Computed values

Pb3HgNbP4 [P-43m] (at 8 GPa) was studied in PBEsol, where its electronic DOS in a window of about ±0.2 eV centered on the Fermi energy equals 0.427 states/eV per atom.
Ti3NiSi4 [Pm] (+1.5% uniaxial strain along [010]) was studied in WC, where its electronic DOS in a window of about ±0.2 eV centered on the Fermi energy equals 0.477 states/eV per atom.